Computed values

hybrid DFT (HSE06) gives the Au_Si-Liᵢ complex in diamond cubic Si in Fd3̄m (charge +1, spin 3/2, about C3v symmetry, nucleus: Si with 4 Si at 2.34 to 2.35 Å, 6.08 Å from the atom with the most spin, mean of 3 alike) (remark: the ground state is unsure; the isotropic part lacks core polarization) a ²⁹Si principal hyperfine coupling constant (smallest in magnitude) of -2.34 MHz, a ²⁹Si A-tensor principal component of second-largest magnitude of -2.39 MHz and a largest-magnitude principal value of the ²⁹Si hyperfine tensor of -6.90 MHz.
hybrid DFT (HSE06) predicts that the N_O-Si_Hf complex in zircon-type HfSiO₄ (charge -2, spin 1/2, about C1 symmetry, nucleus: Si with 1 N at 1.68 Å and 2 O at 1.77 to 1.79 Å, part of the defect and with the most spin) (remark: the isotropic part lacks core polarization) has a ²⁹Si principal hyperfine coupling constant (smallest in magnitude) of -2031 MHz, a ²⁹Si A-tensor principal component of second-largest magnitude of -2034 MHz and a largest-magnitude principal value of the ²⁹Si hyperfine tensor of -2210 MHz.
hybrid DFT (HSE06) gives an Au_Si center in 3C-SiC in F4̄3m (3C polytype, charge -2, spin 1/2, about Cs symmetry, nucleus: Si with 4 C at 1.84 to 1.91 Å, 1.84 Å from the atom with the most spin, mean of 2 alike) (remark: the isotropic part lacks core polarization) a ²⁹Si principal hyperfine coupling constant (smallest in magnitude) of 17.5 MHz, a ²⁹Si A-tensor principal component of second-largest magnitude of 18.1 MHz and a largest-magnitude principal value of the ²⁹Si hyperfine tensor of 18.5 MHz.
hybrid DFT (HSE06) predicts that the S_O-V_Si complex in alpha-quartz SiO₂ in P3₂21 (charge +1, spin 1/2, about C1 symmetry, nucleus: Si with 4 O at 1.59 to 1.66 Å, 2.91 Å from the atom with the most spin) (remark: this charge is never the stable one; the isotropic part lacks core polarization) has a ²⁹Si principal hyperfine coupling constant (smallest in magnitude) of -7.02 MHz, a ²⁹Si A-tensor principal component of second-largest magnitude of -7.17 MHz and a largest-magnitude principal value of the ²⁹Si hyperfine tensor of -9.76 MHz.